a-Si3N4 surface bearing 4.3 NH2 groups and 4.3 NH groups per nm², reaction N-H* + AlHMe2 → N-AlMe2* + H2 (AlHMe2 = hydridodimethylaluminium), 1.16 nm² cell by optB88-vdW//r2SCAN+rVV10 (remark: not checked against measurements; its edge-sharing tetrahedra may be unusually reactive; one patch of a glass that a learned potential made; the gaseous product is hardly bound there; the slab has a lower form) => energy of the adsorbed products relative to the separated reactants -1.27 eV
SiH2N(CH3)2* → SiHN(CH3)2* + H* on the Si-terminated tetragonal WSi2(112) surface by r2SCAN+rVV10//rev-vdW-DF2 (remark: not checked against measurements; the surface itself rearranges) => reaction energy E_rxn, non-interacting separate adsorbates -0.24 eV
Si(110) covered by 1 ML F (one per top Si atom), etch step (*Si)(*SiF)2SiF + F(g) → (*SiF)2SiF2 + *Si• (F• breaking the Si-Si back bond), 1.25 nm² cell by HSE06-D3(BJ)//r2SCAN+rVV10 with a ωB97M-V cluster correction (remark: not checked against measurements) => reaction energy referenced to the separated reactants -3.45 eV
reaction H2* → 2 H* on Ni/Si-terminated NiSi(111) precovered with 2.6 Si per nm², 1.16 nm² cell by rev-vdW-DF2 (remark: not checked against measurements) => reaction energy E_rxn, non-interacting separate adsorbates -0.62 eV